Calculations on InRh2Pu2 (space group P4/mbm) (applied [110]–[001] shear of +3%) with PBEsol+D3(BJ) yield a computed band gap of 0.00 eV.